Calculated properties

Task: estimate the rev-vdW-DF2 result for 8-layer MoS2 with AbA BcB CaC AbA BcB CaC AbA BcB stacking (atomic planes listed from the bottom, A/B/C for anions and a/b/c for cations) (remark: not checked against measurements).
Answer: van der Waals gap between the facing atomic planes of layers 7 and 8 from the bottom 3.016 Å

Task: estimate the r2SCAN+rVV10 result for an 8-layer stack of BN in Ab Bc Ca Ab Bc Ca Ab Bc stacking (atomic planes listed from the bottom, A/B/C for anions and a/b/c for cations).
Answer: van der Waals gap between the facing atomic planes of layers 7 and 8 from the bottom 3.277 Å